First-principles data

With HSE06, we obtain for polar Pca21 ZrO₂ containing 6.25 Sr atoms per 100 cation sites and 3.12 compensating vacancies per 100 O sites (dopants successively filling adjacent cation sheets normal to [001]) (Zr₃₀Sr₂O₆₂ supercell, zero stress) an average low-frequency dielectric constant at constant strain of 26.9, a static dielectric constant along the long a axis at fixed strain of 22.7, a low-frequency dielectric constant along [010], clamped cell of 27.3 and a polar-axis (c) static dielectric constant, strain-clamped of 30.9.